{"compound": "tetragonal (P42/nmc) ZrO2 with uncompensated vacancies on 3.12% of the O sites", "system": "clamped to the polar phase's (001) plane at -2% biaxial strain, in its own lowest orientation, Zr32O62 cell", "method": "HSE06 on r2SCAN+rVV10 geometries", "remark": "not checked against measurements", "calculated E_gap (counting any defect levels) [eV]": 1.89}
{"compound": "(Be, Ge)-codoped w-AlN with Be on 12.5% and Ge on 12.5% of cation sites", "system": "zero stress, one Al36Be6Ge6N48 special quasirandom structure (SQS)", "method": "r2SCAN+rVV10", "remark": "the same calculation in HSE06 missed its lab check", "calculated E_gap (counting any defect levels) [eV]": 3.41}
{"compound": "anatase polymorph of TiO2 with 1 Mg and 2 Ta incorporated substitutionally at Ti sites for every 8 formula units", "system": "most stable of the configurations tested, unstressed, monoclinic Cm", "method": "DD-PBE0 on r2SCAN+rVV10 geometries", "remark": "not checked against measurements", "calculated E_gap [eV]": 3.72}
{"compound": "(Zn, Mo)-codoped w-AlN with Zn on 12.5% and Mo on 4.17% of cation sites", "system": "stress-free, single Al40Zn6Mo2N48 special quasirandom structure, lowest-barrier path found without constraints for polarization reversal in 48 formula units", "method": "HSE06 on r2SCAN+rVV10 geometries", "calculated E_gap (at the transition state) [eV]": 1.53}
{"compound": "a parallel bilayer of MoS2 in AbA BcB stacking", "system": "sites lettered from the bottom, anions in capitals", "method": "r2SCAN+rVV10", "remark": "not checked against measurements", "calculated E_gap [eV]": 1.30}
{"compound": "polar o-phase ZrO2 with Ge replacing 12.5% of the cations plane by plane, in adjacent cation planes normal to its a axis", "system": "stress-free Zr28Ge4O64 supercell, lowest-barrier unconstrained polarization reversal pathway found in 32 f.u.", "method": "HSE06 on r2SCAN+rVV10 geometries", "calculated E_gap (at the transition state) [eV]": 5.31}
{"compound": "B-niobia", "space_group": "C2/c, no. 15", "method": "r2SCAN+rVV10//rev-vdW-DF2", "remark": "has imaginary modes; on a k-mesh that can miss the band edges", "calculated E_gap [eV]": 3.01, "expt.": "Nb2O5 (phase not stated): band gap = 3.4 eV (n-type)"}
{"compound": "polar orthorhombic (Pca21) HfO2 with Gd on 3.12% of the cation sites and F on 1.56% of the anion sites", "system": "stress-free, one quasi-random Hf31GdO63F cell, lowest unconstrained path found for polarization reversal in 32 formula units", "method": "HSE06 on r2SCAN+rVV10 geometries", "remark": "4f levels left out", "calculated E_gap (at the transition state) [eV]": 6.15}
{"compound": "Y/F co-doped o-HfO2 (nonpolar Pbcn, Y on 12.5% of cation sites, F on 6.25% of anion sites)", "system": "zero stress, one Hf28Y4O60F4 special quasirandom structure (SQS)", "method": "HSE06 on r2SCAN+rVV10 geometries", "remark": "not checked against measurements", "calculated E_gap (counting any defect levels) [eV]": 6.70}
{"compound": "rutile-type TiO2–SiO2 superlattice with (001) interfaces", "system": "P21/c phase, 2/1 cation-layer periodicity, no external stress", "method": "HSE06 on r2SCAN+rVV10 geometries", "remark": "not checked against measurements", "calculated E_gap [eV]": 3.08}
{"compound": "anatase modification of TiO2", "system": "C2/c film in (112) orientation, strained -1% along both in-plane directions", "method": "DFT-PBEsol", "remark": "not checked against measurements", "calculated E_gap [eV]": 2.12}
{"compound": "layered hexagonal AlN alloyed with B (16.7% of the cation sublattice), flat layers imposed", "system": "in-plane lattice fixed to that of wurtzite (0001) at 0% biaxial strain, one Al40B8N48 special quasirandom structure", "method": "HSE06 on r2SCAN+rVV10 geometries", "remark": "this method missed its lab check", "calculated E_gap (counting any defect levels) [eV]": 4.41}